DFT results

compound; case; method; remark; electric quadrupole coupling constant C_Q of the O-17 nucleus [MHz]
am-InGaZnO4; O atom (bonded to 2 In and 2 Ga at 1.85 to 2.43 Å), pristine structure from quench run 6; LAK on r²SCAN geometries; "such values missed their lab check; a learned potential made the glass"; 3.14